Calculated properties

DFT-HSE06 run on orthorhombic Al2AsSb [Pmc2_1, #26], (010) slab, 14.4 Å slab finished: surface energy σ = 0.6 J/m2
HSEsol+SOC run on monoclinic VMo4 [C2/m, #12], (010) slab, 6.6 Å slab (remark: doubtful: it includes the strain energy of another functional's geometry) finished: surface energy σ = 3.6 J/m2